Computed values

We ran HSE06 on Cu₆BiCs₄SbF₂₂ (space group Cm, monoclinic) and found that its volume is 17.7 Å3/atom.
We ran r2SCAN on BiIr₄ZrSc₃Sb₃ (space group P4̄3m, cubic) and found that its theoretical density is 10.16 g cm⁻³, its formation energy ΔEcp relative to the most competing phases is 20 meV/atom, its cohesive energy per atom is 5.61 eV per atom and its density of states at the Fermi level is 0.74 per eV per atom.
When BaSe2S (space group P-421m) is calculated with AFQMC on cohesion (against r2SCAN+rVV10), the change in cohesive energy on going from DFT to auxiliary-field QMC is -0.14 eV per atom.
When Cr₅Te₈ (space group P3̄m1, trigonal) is calculated with r2SCAN, the magnetization μ_0M (r2SCAN) is 0.50 T.